IrRhMo₂ [Pmm2] | DFT-r2SCAN | total DOS at the Fermi energy calculated with SOC 0.69 per eV per atom
SnGaMg₆ [Amm2] | DFT-r2SCAN | total DOS at the Fermi energy calculated with SOC 0.35 per eV per atom